Within HSE, an N dangling bond (backed by two Si and one Al) with added H near the interface of Si3N4 on the polar faces of Al0.25Ga0.75N (1.1 Å into the amorphous Si3N4 from interface 1, the metal face, (0001), of Al0.25Ga0.75N against Si3N4) (remark: one site in one model; the carrier is trapped on other atoms nearby; a lower structure may be missing; not checked against measurements) is found to have a binding energy Eb referenced to an isolated H atom, positive for a bound state, with the defect charge unchanged at 0 of 4.38 eV and a binding energy relative to an isolated H atom (positive if bound) with the Fermi level at the valence band maximum of Al₀.₂₅Ga₀.₇₅N of 4.38 eV. N on O's site with added H near the interface of amorphous Al2O3 on amorphous InGaZnO4 (2.7 Å into the amorphous InGaZnO4 from interface 2) was studied in r²SCAN (remark: one site in one model; the defect moves or rebonds away from this site; an unsure charge correction; the passivant doesn't stay bonded at the defect; includes a wider rearrangement of the stack; its depth differs with its charge; not checked against measurements), where its Eb(H) at EF = midgap of a-InGaZnO₄ (vs. free H atom, Eb > 0 means bound) equals 3.21 eV. Within HISS, C on O's site with added H near the interface of amorphous HfO2 on amorphous InGaZnO4 (1.0 Å into the amorphous InGaZnO4 from interface 2) (remark: one site in one model; includes a wider rearrangement of the stack; not checked against measurements) is found to have a binding energy Eb referenced to an isolated H atom, positive for a bound state, with the defect charge unchanged at +3 of 3.83 eV, a binding energy Eb referenced to an isolated H atom, positive for a bound state, with the defect charge unchanged at +2 of 2.92 eV and a binding energy Eb referenced to an isolated H atom, positive for a bound state, with the defect charge unchanged at +1 of 3.59 eV. Within HISS, V_O + H near the interface of a-La₂O₃ on a-SiO₂ (1.6 Å from interface 1 on the amorphous SiO₂ side) (remark: one site in one model; a nearby site is lower; a lower state of another sort isn't counted; the passivant doesn't stay bonded at the defect; its depth differs with its charge; not checked against measurements) is found to have a binding energy Eb referenced to an isolated H atom, positive for a bound state, with the defect charge unchanged at +1 of 5.07 eV. Within r²SCAN, a near-interface V_O–H defect in the o-Hf₀.₅Zr₀.₅O₂(100)/a-SiO₂ stack (located 0.3 Å inside the orthorhombic Hf₀.₅Zr₀.₅O₂ layer from interface 2) (remark: one site in one model; the defect moves or rebonds away from this site; the passivant doesn't stay bonded at the defect; a nearby site is lower; a lower state of another sort isn't counted; includes a wider rearrangement of the stack; its depth differs with its charge; not checked against measurements) is found to have a binding energy (positive if bound) relative to a free H atom (Fermi level at the VBM of orthorhombic Hf0.5Zr0.5O2) of 3.92 eV. Al on Ga's site with added H near the interface of amorphous Al2O3 on β-Ga2O3(-201) (7.0 Å on the β-Ga₂O₃ side of interface 1) was studied in HISS (remark: one site in one model; its depth differs with its charge; not checked against measurements), where its binding energy (positive if bound) relative to a free H atom (Fermi level at the VBM of β-Ga2O3) equals 5.97 eV, its binding energy (positive if bound) relative to a free H atom (Fermi level at mid-gap of β-Ga2O3) equals 3.29 eV and its binding energy (positive if bound) relative to a free H atom (Fermi level at the CBM of β-Ga2O3) equals 0.62 eV. B on Si's site with added H near the interface of SiO2 on Si(001) (model 3) (3.5 Å into the Si from interface 1) was studied in HISS (remark: one site in one model; not checked against measurements), where its binding energy Eb referenced to an isolated H atom, positive for a bound state, with the defect charge unchanged at 0 equals 3.01 eV, its binding energy Eb referenced to an isolated H atom, positive for a bound state, with the defect charge unchanged at -1 equals 1.84 eV, its H binding energy with respect to the isolated atom, Fermi energy at the valence-band edge of Si (positive if binding is favourable) equals 3.01 eV, its Eb vs. free H atom (EF at Si midgap, positive if bound) equals 2.33 eV and its E_bind (isolated H atom reference, EF = E_CBM(Si), > 0 if bound) equals 1.84 eV. Within HISS, N on O's site with added H near the interface of amorphous SiO2 on amorphous InGaZnO4 (model 2) (6.4 Å into the amorphous InGaZnO4 from interface 1) (remark: one site in one model; includes a wider rearrangement of the stack; an unsure charge correction; its depth differs with its charge; not checked against measurements) is found to have a binding energy Eb referenced to an isolated H atom, positive for a bound state, with the defect charge unchanged at +5 of 4.46 eV, a H binding energy with EF at the valence band edge of a-InGaZnO₄ (free-atom reference, positive = bound) of 5.67 eV and an Eb(H) at EF = midgap of a-InGaZnO₄ (vs. free H atom, Eb > 0 means bound) of 3.95 eV. Within r²SCAN, O on N's site with added H near the interface of Al2O3 on GaN(0001) (interface 2 (Al₂O₃ on N-polar GaN(0001̄)), 6.2 Å into the GaN) (remark: one site in one model; the passivant doesn't stay bonded at the defect; not checked against measurements) is found to have a binding energy relative to an isolated H atom (positive if bound) with the Fermi level at the valence band maximum of GaN of 2.20 eV, a H binding energy Eb (free-atom reference, positive if bound, EF at GaN midgap) of 1.02 eV and an energy released on binding a free H atom with the Fermi level at the bottom of the GaN conduction band of 1.27 eV. C on Si's site with added H near the interface of SiO2 on 4H-SiC(11-20) (2.3 Å into the 4H-SiC from interface 1) was studied in HSE (remark: one site in one model; not checked against measurements), where its binding energy Eb referenced to an isolated H atom, positive for a bound state, with the defect charge unchanged at 0 equals 1.89 eV, its energy released on binding a free H atom with the Fermi level in the middle of the 4H-SiC band gap equals 1.89 eV and its H binding energy Eb (free-atom reference, positive if bound, EF at the 4H-SiC CBM) equals 2.32 eV. regular Si-Si bond + H, near the SiO₂/Si₀.₅Ge₀.₅(001) interface (Si₀.₅Ge₀.₅ relaxed) (z = 0.7 Å into Si₀.₅Ge₀.₅, with z = 0 at interface 2) was studied in HSE (remark: one site in one model; the passivant doesn't stay bonded at the defect; not checked against measurements), where its energy released on binding a free H atom with the Fermi level at the bottom of the Si₀.₅Ge₀.₅ conduction band equals 1.57 eV. Within HISS, In on Si's site with added H near the interface of SiO2 on Si0.75Ge0.25(001) strained to Si (z = 3.5 Å into Si₀.₇₅Ge₀.₂₅, with z = 0 at interface 1) (remark: one site in one model; not checked against measurements) is found to have a binding energy Eb referenced to an isolated H atom, positive for a bound state, with the defect charge unchanged at 0 of 2.47 eV, a binding energy relative to an isolated H atom (positive if bound) with the Fermi level at the valence band maximum of Si₀.₇₅Ge₀.₂₅ of 2.47 eV, a H binding energy Eb (free-atom reference, positive if bound, EF at Si₀.₇₅Ge₀.₂₅ midgap) of 1.90 eV and an energy released on binding a free H atom with the Fermi level at the bottom of the Si₀.₇₅Ge₀.₂₅ conduction band of 1.31 eV. Within r2SCAN+rVV10, an S vacancy with added H near the interface of amorphous Al₂O₃ on monolayer MoS₂ (located in the single layer of MoS₂, 1.5 Å off interface #1) (remark: one site in one model; a broken-symmetry spin state; not checked against measurements) is found to have a binding energy Eb referenced to an isolated H atom, positive for a bound state, with the defect charge unchanged at -1 of 2.81 eV and an E_bind (free H atom reference, >0 = bound), EF = E_CBM of single-layer MoS₂ of 2.81 eV. Within HISS, Mg on Ga's site with added H near the interface of Al2O3 on Al0.25Ga0.75N(0001) (interface 1 (Al₂O₃ on Ga-polar Al₀.₂₅Ga₀.₇₅N(0001)), 3.5 Å into the Al₀.₂₅Ga₀.₇₅N) (remark: one site in one model; its depth differs with its charge; not checked against measurements) is found to have a binding energy Eb referenced to an isolated H atom, positive for a bound state, with the defect charge unchanged at 0 of 3.98 eV, a binding energy relative to an isolated H atom (positive if bound) with the Fermi level at the valence band maximum of Al₀.₂₅Ga₀.₇₅N of 3.43 eV, a H binding energy Eb (free-atom reference, positive if bound, EF at Al₀.₂₅Ga₀.₇₅N midgap) of 2.64 eV and an energy released on binding a free H atom with the Fermi level at the bottom of the Al₀.₂₅Ga₀.₇₅N conduction band of 0.34 eV. Within HSE, N_O with added H near the a-Al₂O₃/a-InGa₃Zn₂O₈ interface (0.2 Å from interface 1 on the amorphous InGa₃Zn₂O₈ side) (remark: one site in one model; a nearby site is lower; a lower state of another sort isn't counted; includes a wider rearrangement of the stack; an unsure charge correction; the passivant doesn't stay bonded at the defect; not checked against measurements) is found to have a binding energy Eb referenced to an isolated H atom, positive for a bound state, with the defect charge unchanged at +5 of 4.36 eV. Within r2SCAN+rVV10, an N vacancy with added H near the interface of h-BN on monolayer WSe2 (1.9 Å into the h-BN from interface 1) (remark: one site in one model; includes a wider rearrangement of the stack; its depth differs with its charge; not checked against measurements) is found to have a binding energy Eb referenced to an isolated H atom, positive for a bound state, with the defect charge unchanged at +1 of 1.75 eV, a binding energy Eb referenced to an isolated H atom, positive for a bound state, with the defect charge unchanged at 0 of 3.84 eV, an energy to remove the bound H as a free atom, with EF at the VBM of monolayer WSe₂ of 2.40 eV, a passivation energy relative to a free H atom (positive for binding), mid-gap Fermi level of monolayer WSe₂ of 3.11 eV and an E_bind (free H atom reference, >0 = bound), EF = E_CBM of single-layer WSe₂ of 3.81 eV. Within HSE, an O vacancy with added H near the interface of amorphous Al2O3 on amorphous SiO2 (1.7 Å into the amorphous SiO2 from interface 1) (remark: one site in one model; not checked against measurements) is found to have a binding energy Eb referenced to an isolated H atom, positive for a bound state, with the defect charge unchanged at +1 of 4.17 eV, a binding energy Eb referenced to an isolated H atom, positive for a bound state, with the defect charge unchanged at 0 of 0.55 eV, an Eb(H) at EF = midgap of a-Al₂O₃ (vs. free H atom, Eb > 0 means bound) of 3.78 eV and an energy released on binding a free H atom, with the Fermi level at the conduction-band minimum of amorphous Al₂O₃ of 2.14 eV. the oxygen vacancy with an added hydrogen atom near the interface of monoclinic HfO₂(001) deposited on amorphous SiO₂ (within monoclinic HfO₂, 2.5 Å away from interface no. 1) was studied in r²SCAN (remark: one site in one model; not checked against measurements), where its binding energy Eb referenced to an isolated H atom, positive for a bound state, with the defect charge unchanged at 0 equals 2.58 eV. V_In + H near the interface of a-HfO₂ on a-In₂O₃ (3.0 Å from interface 1 on the amorphous In₂O₃ side) was studied in HSE (remark: one site in one model; includes a wider rearrangement of the stack; its depth differs with its charge; not checked against measurements), where its binding energy Eb referenced to an isolated H atom, positive for a bound state, with the defect charge unchanged at +1 equals 3.96 eV. Within HISS, N_O with added H near the a-HfO₂/a-InGa₃Zn₂O₈ interface (2.3 Å from interface 1 on the amorphous InGa₃Zn₂O₈ side) (remark: one site in one model; includes a wider rearrangement of the stack; not checked against measurements) is found to have a binding energy Eb referenced to an isolated H atom, positive for a bound state, with the defect charge unchanged at +2 of 3.53 eV, a binding energy Eb referenced to an isolated H atom, positive for a bound state, with the defect charge unchanged at +1 of 3.40 eV, a binding energy Eb referenced to an isolated H atom, positive for a bound state, with the defect charge unchanged at 0 of 4.77 eV and an energy released on binding a free H atom, with the Fermi level at the conduction-band minimum of amorphous InGa₃Zn₂O₈ of 4.45 eV. V_Si plus added H close to the interface between Si₃N₄ and Si(001) (distance from interface 1 into the Si: 3.8 Å) was studied in HSE (remark: one site in one model; includes a wider rearrangement of the stack; the passivant doesn't stay bonded at the defect; its rebonding leaves an atom further out short of a bond; not checked against measurements), where its binding energy Eb referenced to an isolated H atom, positive for a bound state, with the defect charge unchanged at +2 equals 2.63 eV.